Calculated properties

Nd3Bi2O2 (space group I4/mmm) by r²SCAN+rVV10 → current spin polarization P (majority minus minority) 0.00 %, √⟨v_F²⟩ 5.83 10⁵ m/s, ħω_p (minimum over directions) 0.31 eV, ρ0λ 25.5 10⁻¹⁶ Ω m², product of bulk resistivity and mean free path along the most favourable axis 17.1 10⁻¹⁶ Ω m², largest principal plasma frequency 4.51 eV
Zr5Cl4 (space group P-3m1, No. 164) by r2SCAN meta-GGA → current spin polarization P (majority minus minority) 0.00 %, ħω_p (minimum over directions) 0.00 eV, largest principal plasma frequency 2.63 eV, ρ0λ 37.5 10⁻¹⁶ Ω m², product of bulk resistivity and mean free path along the most favourable axis 25.0 10⁻¹⁶ Ω m², √⟨v_F²⟩ 3.27 10⁵ m/s
HfZrB4 (space group P6/mmm, No. 191) by r2SCAN meta-GGA → current spin polarization P (majority minus minority) 0.00 %, ħω_p (minimum over directions) 4.32 eV, largest principal plasma frequency 4.77 eV, ρ0λ 23.1 10⁻¹⁶ Ω m², product of bulk resistivity and mean free path along the most favourable axis 21.6 10⁻¹⁶ Ω m², highest ρλ among the transport axes 27.0 10⁻¹⁶ Ω m²
β′-TaRu by r2SCAN meta-GGA → current spin polarization P (majority minus minority) 0.00 %, ħω_p (minimum over directions) 6.72 eV, largest principal plasma frequency 7.30 eV, ρ0λ 6.1 10⁻¹⁶ Ω m², product of bulk resistivity and mean free path along the most favourable axis 4.9 10⁻¹⁶ Ω m², highest ρλ among the transport axes 6.9 10⁻¹⁶ Ω m²
Cu5Zn4Al (space group P4/mmm) by r2SCAN meta-GGA → current spin polarization P (majority minus minority) 0.00 %, ħω_p (minimum over directions) 8.04 eV, largest principal plasma frequency 8.44 eV, ρ0λ 9.0 10⁻¹⁶ Ω m², product of bulk resistivity and mean free path along the most favourable axis 8.5 10⁻¹⁶ Ω m², highest ρλ among the transport axes 10.1 10⁻¹⁶ Ω m²
HfZr (space group P-6m2, No. 187) by r2SCAN meta-GGA → current spin polarization P (majority minus minority) 0.00 %, ħω_p (minimum over directions) 3.80 eV, largest principal plasma frequency 4.00 eV, ρ0λ 15.3 10⁻¹⁶ Ω m², product of bulk resistivity and mean free path along the most favourable axis 14.7 10⁻¹⁶ Ω m², highest ρλ among the transport axes 15.6 10⁻¹⁶ Ω m²
Zr8S13Cl (space group R3, No. 146) by r2SCAN meta-GGA → current spin polarization P (majority minus minority) 0.00 %, ħω_p (minimum over directions) 1.59 eV, largest principal plasma frequency 1.91 eV, ρ0λ 45.6 10⁻¹⁶ Ω m², product of bulk resistivity and mean free path along the most favourable axis 36.1 10⁻¹⁶ Ω m², highest ρλ among the transport axes 52.5 10⁻¹⁶ Ω m²
Li4RuBe12Al12 (space group I-43m, No. 217) by r2SCAN meta-GGA → current spin polarization P (majority minus minority) 0.00 %, ħω_p (minimum over directions) 4.05 eV, largest principal plasma frequency 4.05 eV, ρ0λ 17.7 10⁻¹⁶ Ω m², product of bulk resistivity and mean free path along the most favourable axis 17.7 10⁻¹⁶ Ω m², highest ρλ among the transport axes 17.7 10⁻¹⁶ Ω m²
Sr2AlWO6 (space group Fm-3m, No. 225) by r²SCAN+rVV10 → current spin polarization P (majority minus minority) 100 %, √⟨v_F²⟩ 2.51 10⁵ m/s, ħω_p (minimum over directions) 2.19 eV, ρ0λ 27.7 10⁻¹⁶ Ω m², product of bulk resistivity and mean free path along the most favourable axis 27.7 10⁻¹⁶ Ω m², highest ρλ among the transport axes 27.7 10⁻¹⁶ Ω m²
SnNb2O5F (space group Pmm2, No. 25) by r2SCAN meta-GGA → current spin polarization P (majority minus minority) 0.00 %, ħω_p (minimum over directions) 2.00 eV, largest principal plasma frequency 3.02 eV, ρ0λ 30.2 10⁻¹⁶ Ω m², product of bulk resistivity and mean free path along the most favourable axis 25.4 10⁻¹⁶ Ω m², highest ρλ among the transport axes 47.8 10⁻¹⁶ Ω m²
Cu2Si (space group P63/mmc) by r2SCAN meta-GGA → current spin polarization P (majority minus minority) 0.00 %, ħω_p (minimum over directions) 6.08 eV, largest principal plasma frequency 7.06 eV, ρ0λ 10.5 10⁻¹⁶ Ω m², product of bulk resistivity and mean free path along the most favourable axis 8.6 10⁻¹⁶ Ω m², highest ρλ among the transport axes 11.8 10⁻¹⁶ Ω m²
PtHgSb (space group F-43m) by r²SCAN+rVV10 → current spin polarization P (majority minus minority) 0.00 %, √⟨v_F²⟩ 10.04 10⁵ m/s, ħω_p (minimum over directions) 6.23 eV, ρ0λ 13.0 10⁻¹⁶ Ω m², product of bulk resistivity and mean free path along the most favourable axis 13.0 10⁻¹⁶ Ω m², highest ρλ among the transport axes 13.0 10⁻¹⁶ Ω m²
KBa3Ti2Nb2O12 (space group P-4m2, No. 115) by r2SCAN meta-GGA → current spin polarization P (majority minus minority) 0.00 %, ħω_p (minimum over directions) 2.55 eV, largest principal plasma frequency 2.58 eV, ρ0λ 30.7 10⁻¹⁶ Ω m², product of bulk resistivity and mean free path along the most favourable axis 30.6 10⁻¹⁶ Ω m², highest ρλ among the transport axes 30.7 10⁻¹⁶ Ω m²
Tm2NiSn6 (space group Cmmm) by r2SCAN meta-GGA → current spin polarization P (majority minus minority) 0.00 %, ħω_p (minimum over directions) 2.76 eV, largest principal plasma frequency 5.58 eV, ρ0λ 19.3 10⁻¹⁶ Ω m², product of bulk resistivity and mean free path along the most favourable axis 13.4 10⁻¹⁶ Ω m², highest ρλ among the transport axes 45.8 10⁻¹⁶ Ω m²
HfZr2Pd (space group P4/nmm, No. 129) by r2SCAN meta-GGA → current spin polarization P (majority minus minority) 0.00 %, ħω_p (minimum over directions) 3.11 eV, largest principal plasma frequency 4.18 eV, ρ0λ 12.7 10⁻¹⁶ Ω m², product of bulk resistivity and mean free path along the most favourable axis 10.6 10⁻¹⁶ Ω m², highest ρλ among the transport axes 20.6 10⁻¹⁶ Ω m²
LiCaTiWO6 (space group R3, No. 146) by r²SCAN+rVV10 → current spin polarization P (majority minus minority) 0.00 %, √⟨v_F²⟩ 4.84 10⁵ m/s, ħω_p (minimum over directions) 3.50 eV, ρ0λ 18.7 10⁻¹⁶ Ω m², product of bulk resistivity and mean free path along the most favourable axis 17.6 10⁻¹⁶ Ω m², highest ρλ among the transport axes 19.2 10⁻¹⁶ Ω m²